reaction Ir(CH2CHCHCH2)(Cp)* → Ir(CH2CHCCH2)(Cp)* + H* on Ir(111) precovered with 7.4 O per nm², slab area 1.61 × 10⁻¹⁴ cm² per cell / RPBE//rev-vdW-DF2 (remark: any barrier to entering the layer is left out) / ETS − E(gas-phase reactant): 1.09 eV
the reaction Mo(CH2CHCHCH2)3* → Mo(CH2CHCHCH2)2(CH2CHCHCH)* + H* on Mo(110) precovered with 9.1 NH per nm², 1.75 nm² cell / RPBE//rev-vdW-DF2 (remark: the layer has a lower arrangement that the search missed; the barrier may be too low, as DFT didn't follow the whole path; any barrier to entering the layer is left out) / ETS − E(gas-phase reactant): 1.93 eV